First-principles data

crystal & symmetry & case & functional & remark & result \\
\hline
ordered NiGe$_{0.5}$Si$_{0.5}$ & Pmm2, orthorhombic & - & PW91 & - & mean density of states in a window of roughly ±0.2 eV centred on E$_{F}$ 0.321 states/eV per atom; average v$_{F}$ 5.770 10⁵ m/s \\
GaAs & P6$_{3}$/mmc, hexagonal & on the lattice of AlAs & PBEsol & - & mean density of states in a window of roughly ±0.2 eV centred on E$_{F}$ 0.380 states/eV per atom; average v$_{F}$ 8.479 10⁵ m/s \\
YGaN$_{2}$ & P4/mmm, tetragonal & - & AM05 & doubtful & mean density of states in a window of roughly ±0.2 eV centred on E$_{F}$ 0.140 states/eV per atom \\
TaSiAs & P4/nmm, tetragonal & +1% biaxial strain in the (001) plane & r²SCAN & - & mean density of states in a window of roughly ±0.2 eV centred on E$_{F}$ 0.264 states/eV per atom; E$_{strained}$ − E$_{unstrained}$ 3.491 meV per atom; half-trace of the in-plane stress tensor (compression negative) 3.353 GPa \\
ordered HgS$_{0.8}$Se$_{0.2}$ & Immm, orthorhombic & - & PBE & doubtful & mean density of states in a window of roughly ±0.2 eV centred on E$_{F}$ 0.398 states/eV per atom \\
beta′-AgZn & - & -2% biaxial strain in the (001) plane & r²SCAN & - & mean density of states in a window of roughly ±0.2 eV centred on E$_{F}$ 0.232 states/eV per atom; average v$_{F}$ 14.76 10⁵ m/s; half-trace of the in-plane stress tensor (compression negative) -1.555 GPa \\
TiPdGe & P$\bar{6}$2m, hexagonal & - & PBEsol & - & mean density of states in a window of roughly ±0.2 eV centred on E$_{F}$ 0.508 states/eV per atom \\
Pb$_{5}$C$_{3}$Ge$_{2}$ & P3m1, trigonal & - & SCAN & - & mean density of states in a window of roughly ±0.2 eV centred on E$_{F}$ 0.207 states/eV per atom \\